First-principles data

Q: What does PET-OMat-S (machine-learned potential) give for Ca2Mg2Ag5Au3In4 [Cm] (remark: doubtful)?
A: The mixing energy relative to CaMgAu4In2 and CaMgAg4In2 in the R-3m structure is -2.821 meV atom⁻¹.

Task: estimate the HSE06 result for substitutional zinc on the aluminum site (site 1 of 2) in In2GaAl3Sb6 [Pmm2] (1 in 6) (remark: doubtful: it includes the strain energy of another functional's geometry).
Answer: substitutional energy 0.78 eV

Task: estimate the r²SCAN result for substitutional sulfur on the nitrogen site (next to 1 Cr, 1 Ti and 4 W) in TiWCr2N2 [P4mm] (1 in 8).
Answer: density of states within about 0.4 eV of the Fermi energy 0.466 states/eV per atom

Task: estimate the HSE06 result for a neutral copper-on-germanium antisite in CuGe [P6_3/mmc] (32-atom cell, Ge-rich) (remark: doubtful: it includes the strain energy of another functional's geometry).
Answer: defect formation energy 0.05 eV

Task: estimate the r²SCAN result for SrZn2InGa [Imm2].
Answer: average volume per atom 21.9 Å³ per atom

Q: What does r²SCAN give for In5ScN6 [Pmm2]?
A: The average volume per atom is 15.5 Å³ per atom.

Task: estimate the HSE06 result for substitutional gallium on the zinc site in CdZn2O3 [I-4m2] (1 in 10).
Answer: calculated largest eigenvalue gap in the neighborhood of the Fermi level 1.462 eV and calculated occupied-unoccupied gap 0.000 eV

Q: What does r²SCAN give for the (100) surface of RbCrI3 [C2/m] (13.6 Å film) (remark: doubtful: the cell's symmetry or starting geometry may have kept it from a lower structure)?
A: The E_vac − EF is 3.84 eV.

Q: What does PBEsol give for a neutral vacancy on the vanadium sublattice in GeCr2VSe6 [R3] (40-atom cell)?
A: The density of states within about 0.4 eV of the Fermi energy is 0.513 states/eV per atom, the spin polarization ratio near the Fermi energy is 55.39 %, the net magnetic moment of the simulation cell (spin only) is 25.51 μB and the max. atomic spin moment ms is 2.768 μB.

Q: What does HSE06 give for substitutional magnesium on the silver site in BaLa3Ag4 [P4/mmm] (1 in 16)?
A: The density of states within about 0.4 eV of the Fermi energy is 0.742 states/eV per atom.

Task: estimate the r²SCAN result for substitutional iron on the cobalt site (site 2 of 3) in Ti2Co3Sn2 [R3m] (1 in 12) (remark: doubtful).
Answer: substitutional energy 0.49 eV

Task: estimate the HSE06 result for the (001) surface of YZr2Ga [Cmcm] (8.3 Å film).
Answer: density of states within about 0.2 eV of the Fermi energy 0.743 states/eV per atom

Q: What does PBEsol give for BiAsTe3 [P2_1/m]?
A: The length of lattice vector a is 7.075 Å, the b lattice parameter is 4.157 Å, the c-axis length is 11.00 Å, the mass per unit volume is 6.944 g/cm^3, the avg. NN distance rNN is 2.899 Å and the conventional-cell β is 99.63 °.

Q: What does r²SCAN give for the (110) face of Ba3Mg4La [P4/mmm] (5.9 Å film)?
A: The E_vac − EF is 2.65 eV.

Task: estimate the r²SCAN result for ordered ZnSe0.125Te0.875 [Pmm2].
Answer: length of lattice vector a 4.290 Å, b lattice parameter 8.579 Å and c-axis length 12.09 Å

Q: What does PBEsol give for ScTiPt [P-62m]?
A: The reflectivity R(λ = 589 nm) is 47.05 %, the refractive index at a wavelength of 589 nm is 3.174, the extinction coefficient k at 589 nm is 2.560, the refractive index at a wavelength of 193 nm is 1.394 and the extinction coefficient k at 193 nm is 1.998.